Computed values

AM05 gives Ti2CSi (P63/mmc) a density of states within about 0.4 eV of the Fermi energy of 0.370 states/eV per atom.
PET-MAD-S 1.6 (machine-learned potential) predicts that orthorhombic TaRhGe (Pnma) has a cell volume per atom of 15 Å^3/atom.
DFT-PBEsol gives the Pt_Si defect in cubic SiC2N4 (Pn-3m) (1 of 8 replaced) (remark: doubtful: the cell isn't fully relaxed) a substitution energy of 9.1 eV.
DFT-PBEsol gives the neutral Ta_i defect in monoclinic VTaO4 (C2/m) (supercell of 36 atoms) a calculated energy gap between occupied and unoccupied states of 0.000 eV.
rev-vdW-DF2 predicts that Cu substituting for Au (next to 7 Al) in CoAu3Al6 (P3m1) (1 in 12) (remark: doubtful: it includes the strain energy of another functional's geometry) has a substitution energy of 0.5 eV.
DFT (LDA) predicts that the neutral Cu_Ge defect in monoclinic Cu2GeSTe2 (Cm) (30-atom supercell, referenced to the pure elements) (remark: doubtful: it includes the strain energy of another functional's geometry) has a ΔE_f of 0.4 eV.
DFT-r2SCAN predicts that a (010) slab of orthorhombic RbLiO (Pnma) (8.7 Å slab) has a specific surface energy of 0.7 J m-2.
HSEsol predicts that the neutral O_i defect in cubic KTaO3 (supercell of 40 atoms) has a calculated maximum gap around the Fermi energy of 3.040 eV and a calculated energy gap between occupied and unoccupied states of 3.040 eV. As measured, undoped KTaO3 (perovskite, Pm-3m) has a band gap of 3.6 eV.
r2SCAN+D3(BJ) gives monoclinic Pd8InAl2 (C2/m) a density of states within about 0.4 eV of the Fermi energy of 0.372 states/eV per atom.
DFT-HSE06 predicts that the (10-11) surface of BaZn2Bi2 (P-3m1) (10.8 Å film) (remark: doubtful: it includes the strain energy of another functional's geometry) has a specific surface energy of 0.2 J m-2.
DFT-r2SCAN gives rhombohedral Sr3Rh2Zn (R-3c) a lattice parameter a of 8.774 Å and a unit-cell edge length c of 14.93 Å.
WC predicts that Ta substituting for Zr (site 2 of 3) in Zr2S3 (P-31c) (1 in 16) has a density of states within about 0.4 eV of the Fermi energy of 0.470 states/eV per atom.
r2SCAN+rVV10 gives the S_Cl defect in orthorhombic BaVO3Cl (Pnma) (1 of 8 replaced) a net spin magnetic moment per cell of 1 Bohr magnetons and a maximum local spin moment of 0.768 Bohr magnetons.
optB88-vdW predicts that W6Se3S (Amm2) (remark: doubtful: it includes the strain energy of another functional's geometry) has a heat of formation of 0.1 eV per atom.
DFT-r2SCAN predicts that a (110) slab of tetragonal ordered Rb0.8K0.2F (I4/m) (12.4 Å slab) has a conduction band minimum below the vacuum level of 0.3 eV.
DFT-HSE06 gives the Sb_Ge defect in cubic IrGe2 (Fm-3m) (1 of 16 replaced) a substitution energy of 0.1 eV.